Simulation summary

Free carriers (electrons) in beryllium diphosphide (BeP₂) [P2₁/c, No. 14] was studied in r²SCAN+SOC, where its Seebeck coefficient α for a doping density of 1e+18/cm³ at 300 K equals -512 μV K⁻¹, its Seebeck coefficient α for a doping density of 1e+19/cm³ at 300 K equals -316 μV K⁻¹, its Seebeck coefficient α for a doping density of 1e+20/cm³ at 300 K equals -137 μV K⁻¹ and its Seebeck coefficient α for a doping density of 1e+21/cm³ at 300 K equals -40 μV K⁻¹. Within r²SCAN+SOC, hole carriers in ordered Hg₀.₂₅Cd₀.₇₅S [P4̄3m, No. 215] (remark: The undoped crystal's own electrons and holes change the coefficient by 10 μV/K or more up to 10¹⁸ per cm³ at 900 K, and the second set's often at heavier doping and lower temperature too. Those values hang on the gap, and on giving electrons and holes the same relaxation time. r2SCAN usually makes a gap too narrow. HSE06 gives these bands a gap of 1.65 eV) is found to have a Seebeck coefficient α for a doping density of 1e+18/cm³ at 300 K of 597 μV K⁻¹, a Seebeck coefficient α for a doping density of 1e+19/cm³ at 300 K of 399 μV K⁻¹, a Seebeck coefficient α for a doping density of 1e+20/cm³ at 300 K of 208 μV K⁻¹ and a Seebeck coefficient α for a doping density of 1e+21/cm³ at 300 K of 64 μV K⁻¹.